Computed values

The nearest metal to an H on metal at an O vacancy holding one H (charge -1; with two electrons trapped on metals) in amorphous In-Ga-Zn oxide (In:Ga:Zn = 2:1:3) was studied in LAK ΔSCF on r2SCAN geometries (remark: not checked against measurements; a learned potential made the glass; some sites may ionize in a larger cell; some sites include a lasting rearrangement of the glass; most sites are probably less stable than at charge +1), where its site-to-site variation (1σ) in the Zn 2p core-level shift across the 5 sites where the atom in question is Zn equals 0.27 eV.
A metal with a share of the trapped electrons at an O vacancy holding one H (charge -1; with two electrons trapped on metals) in a-InGaZnO<sub>4</sub> obtained at a quenching rate of 270 K ps⁻¹ was studied in r2SCAN ΔSCF (remark: not checked against measurements; a learned potential made the glass; most sites may ionize in a larger cell; most sites include a lasting rearrangement of the glass; most sites are probably less stable than at charge +1), where its site-to-site variation (1σ) in the Zn 2p core-level shift across the 9 sites where the atom in question is Zn equals 0.30 eV.
Within LAK ΔSCF on r2SCAN geometries, the nearest metal to an H on metal at an O vacancy holding one H (charge -1; with two electrons trapped on metals) in amorphous In-Zn mixed oxide with a molar In-to-Zn ratio of 1:5 (remark: not checked against measurements; a learned potential made the glass; most sites may ionize in a larger cell; most sites are probably less stable than at charge +1) is found to have a site-to-site variation (1σ) in the Zn 2p core-level shift across the 4 sites where the atom in question is Zn of 0.34 eV.
Within r2SCAN ΔSCF, the metal atom (of those within 4 Å) whose 1s level changes most at an O vacancy (charge +2) in amorphous In-Zn mixed oxide with a molar In-to-Zn ratio of 1:2 (remark: not checked against measurements; a learned potential made the glass; some sites include a lasting rearrangement of the glass) is found to have a site-to-site variation (1σ) in the Zn 2p core-level shift across the 4 sites where the atom in question is Zn of 0.24 eV.
The nearest metal to an H on metal at an O vacancy holding one H (charge -1; with two electrons trapped on metals) in amorphous InGaZnO_x (In/Ga/Zn molar ratio 3/1/2) was studied in r2SCAN ΔSCF (remark: not checked against measurements; a learned potential made the glass; some sites may ionize in a larger cell; most sites are probably less stable than at charge +1), where its site-to-site variation (1σ) in the Zn 2p core-level shift across the 4 sites where the atom in question is Zn equals 0.15 eV.